We ran DFT-HSE06 on luzonite Ga3AlAs4 (P-43m) and found that its calculated smallest direct gap is 1.696 eV. Experimentally, Ga0.75Al0.25As (alloy, F-43m) has a band gap of 1.81 eV (film, 300 K, direct, reflectivity).
We ran DFT-r2SCAN on TeO3 (R-3c) (-1.5% uniaxial strain along [0001]) and found that its calculated smallest direct gap is 2.061 eV.